When the Os(0001) surface under +0.5% strain at 25 °C and 100 Pa is calculated with RPBE (remark: counted from water less hydrogen), the energy of adsorbed O is -0.06 eV.

When platinum on the (0001) face of ruthenium (temperature 260 °C, pressure 10000 Pa) is calculated with PBE (remark: counted from water less hydrogen), the energy of adsorbed O is 1.87 eV.